Computed values

Crystal, Symmetry, System, Functional, Remark, Result, experiment
WNbZr₇, "R3, #146", spin-orbit: if heavy, "Eliashberg theory (on r2SCAN's linear response, with PBEsol's spin-orbit correction)", -, "ξ_clean 45 nm; relative width of the superconducting gap distribution on the Fermi surface in r2SCAN, with any spin-orbit coupling correction 20 %; λ × mean-squared phonon energy from r2SCAN (SOC correction included, if any) 152 meV²", -
SnCdCs₂Te₄, "C2/c, #15", (110) surface, r2SCAN+rVV10, -, surface energy per unit area 0.28 J m-2, -
In₁₆Mn₇CdO₃₂, "P4̄3m, #215", -, r2SCAN+U, -, bulk modulus 149 GPa, -
RbKPt, Pnma, (210) surface, r2SCAN+rVV10, -, surface energy per unit area 0.40 J m-2, -
chalcopyrite ZnSiAs₂, -, carriers: holes, DFT-HSE06, -, mh* in the lightest direction (HSE06) 0.29 m0; maximum effective mass of holes over all directions with the HSE06 hybrid functional 0.42 m0; assured HSE06 hole DOS effective mass 0.34 m0; hole Fermi surface complexity factor (HSE06) 0.9; assured hole Fermi surface complexity factor (HSE06) 0.9; minimum same-k energy spacing between the topmost valence band and the next near the valence band maximum in HSE06 0.05 eV, -
SrHf3S6, C2/m, (001) surface, r2SCAN+rVV10, -, WF 1.76 eV, -
GeSe₂, "P2₁/c, #14", -, HSE06 with spin-orbit coupling, -, calculated bandgap energy 2.02 eV, GeSe2 (amorphous): optical gap 2.1 eV (298 K)
Th₄Nd₃N₇, "R3, #146", -, DFT-PBEsol, 4f moments left out, magnetization M 0.00 Bohr magnetons per atom, -
BeCdZn2P4, Pc, -, DFT-r2SCAN, -, magnetization M 0.00 Bohr magnetons per atom, -
Cr₂NiO₇, "P6₃/m, #176", -, r2SCAN+U, -, theoretical density 2.93 g/cm^3; energy relative to competing phases 11 meV atom⁻¹, -
Sn₂TeI₂, "R3̄m, #166", -, DD-RSH-CAM with spin-orbit coupling, -, calculated bandgap energy 1.08 eV, -
Ga2AlO4, C2/m, -, DFT-HSE06, -, "calculated smallest direct band-gap energy Eg,dir 4.73 eV", -
Nb₂BaSi₄O₁₄, "Cmm2, #35", -, DFT-r2SCAN, -, theoretical density 3.51 g/cm^3; energy relative to competing phases 27 meV atom⁻¹; atomization energy per atom 6.54 eV/atom, -
Ba2O, P4/nmm, -, rev-vdW-DF2, -, magnetization M 0.00 Bohr magnetons per atom, -
LiSiAsO₅, "P321, #150", temperature: 300, "Boltzmann equation in PET-MAD, on a structure that the potential relaxed and DFT didn't", -, "direction-averaged lattice thermal conductivity at 300 K from the phonon BTE with a machine-learning interatomic potential 13.37 W/m·K; highest principal lattice thermal conductivity at 300 K from the Peierls–Boltzmann equation with a machine-learned force field 14.20 W/m·K; lattice contribution to the thermal conductivity at 300 K, minimized over direction (Boltzmann equation, ML interatomic potential) 11.72 W/m·K; lattice thermal conductivity anisotropy ratio κ_max/κ_min at 300 K (BTE, machine-learned potential) 1.21; mean phonon thermal conductivity κph at 300 K for isotopically pure material (Boltzmann transport, machine-learned force field) 13.50 W/m·K; average phonon linewidth as a percentage of frequency at 300 K from a BTE calculation with a machine learning potential (MLP) 1.22 %", -
KMgCrO4F, Pna21, temperature: 300, DFT-r2SCAN, -, proportion of heat-carrying phonon scattering due to four-phonon interactions in an r2SCAN BTE calculation at 300 K 18.8 %; thermal-conductivity-weighted median phonon mean free path at 300 K from r2SCAN BTE calculations 10.3 nm, -
Sn₂Mg₆Sb, "P3̄m1, #164", (112̄2) surface, DFT-r2SCAN, -, WF 4.21 eV, -
CsAl(CN2)2, Fdd2, -, DFT-r2SCAN, -, magnetization M 0.00 Bohr magnetons per atom, -
NiFeO3, R-3, -, DFT-r2SCAN, -, mean atomic volume 9.4 Å^3/atom, -
OsGaAl, Fdd2, -, HSEsol, -, calculated bandgap energy 1.23 eV, -
SnAl₂ZnN₄, "Pc, #7", (010) surface, DFT-r2SCAN, -, E_vac − E_VBM 5.62 eV, -
TiMg₂B₆, "P6/mmm, #191", -, anisotropic Eliashberg theory in PBEsol, -, anisotropic Eliashberg Tc 30.1 K, -
IrScSb, "F4̄3m, #216", -, DFT-r2SCAN, -, mean atomic volume 20.9 Å^3/atom, -
Ru₂BiO₇, "I2₁2₁2₁, #24", (110) surface, DFT-r2SCAN, -, surface energy per unit area 0.22 J m-2, -
C15 Fe₂Pr, "Fd3̄m, #227", -, DFT-r2SCAN, -, ΔHf 0.22 eV/atom, -
AlGaCu₂Se₄, "I4̄2m, #121", temperature: 300, "Boltzmann equation in PET-MAD, on a structure that the potential relaxed and DFT didn't", -, "relative coherence contribution to the lattice thermal conductivity at 300 K (BTE, machine-learned potential) 1.90 %; relative weight of the four-phonon channel in the scattering of phonons that carry heat, from MLIP-based Boltzmann transport at 300 K 17.8 %; κ-weighted median phonon MFP (MLIP, BTE, 300 K) 136.5 nm; lattice thermal conductivity along the a axis at 300 K from the Boltzmann transport equation with a machine learning interatomic potential 7.03 W/m·K; b-axis lattice thermal conductivity at 300 K (machine-learned interatomic potential, phonon BTE) 7.03 W/m·K; lattice thermal conductivity along the c axis at 300 K (BTE, MLIP) 5.70 W/m·K", -
HgMg₂Te₃, "I4̄m2, #119", "temperature: 900, bands: hse06, carriers: holes, doping: 19", "AMSET without the carriers' screening of phonons (r2SCAN's bands fitted to HSE06's, with spin-orbit coupling)", -, "μh (AMSET, 900 K) 5 cm²/(V s); AMSET hole mobility along the second-best axis at 900 K 6 cm²/(V s); fraction of hole scattering due to polar phonons in the pure crystal at 900 K 96 %; intrinsic hole–polar-phonon scattering rate at 900 K 370.7 per ps; hole mobility at p = 10¹⁹ cm⁻³ and 900 K (AMSET) 5 cm²/(V s); σ (p = 10¹⁹ cm⁻³, 900 K, AMSET) 8 S/cm", -
InAg₃Mg₂, "P3̄m1, #164", -, "r2SCAN, from the Fermi surface", -, mean plasma frequency 7.15 eV, -
Zr₃MgP₄, "Pm3̄m, #221", -, DFT-r2SCAN, -, calculated bandgap energy 0.00 eV, -
TiSe₅, "P2₁/m, #11", (100) surface, r2SCAN+D4, -, E_vac − E_VBM 4.87 eV, -
Cs₂Hf₃O₈, "P2₁/m, #11", -, r2SCAN0, -, ΔHf -2.96 eV/atom, -
Hf₂₇N₂₆, "Fm3̄m, #225", -, DFT-r2SCAN, -, magnetization M 0.00 Bohr magnetons per atom, -